Simulation summary

compound  symmetry  theory  shear modulus (Hill average) [GPa]  Young's modulus (Hill average) [GPa]  elastic constant C11 [GPa]  elastic constant C12 [GPa]  elastic constant C13 [GPa]  elastic constant C33 [GPa]
RuCo2Si6  P-3m1  PET-OMat-S (machine-learned potential)  52.64  141.7  212.2  103.9  132.0  227.4